Calculated properties

formula; system; functional; remark; quadrupole coupling C_Q of ¹⁷O [MHz]; field-gradient asymmetry η
amorphous InGaZnO4 (cooled at 270 K/ps); "O atom (of a hydroxyl; neighbours Ga at 1.89 Å (which has 4 O), Zn at 2.00 Å (4 O), In at 2.48 Å (6 O); H at 1.017 Å; 1.02 Å from the defect) at interstitial H (charge +1; as a hydroxyl; nearest metals Zn at 2.4 Å, In at 2.6 Å, Ga at 2.6 Å, In at 2.8 Å and In at 2.9 Å)"; HSE06 on r²SCAN geometries; "such values missed their lab check; a learned potential made the glass"; -4.37; 0.73